DFT results

We ran revPBE on PbGa2Te4 in I-4m2 (at 3 GPa) and found that its density of states within about 0.2 eV of the Fermi level is 0.609 states/eV per atom.
When NbWO4 in Cmmm, #65 (biaxial ε∥ = +3.6%, (001) plane) is calculated with DFT-r2SCAN, the density of states within about 0.2 eV of the Fermi level is 0.488 states/eV per atom.
We ran DFT-r2SCAN on TaAl2 in P6222, #180 and found that its density of states within about 0.2 eV of the Fermi level is 0.597 states/eV per atom.
When WNbSe3Te in P3m1 is calculated with DFT (LDA), the density of states within about 0.2 eV of the Fermi level is 0.513 states/eV per atom.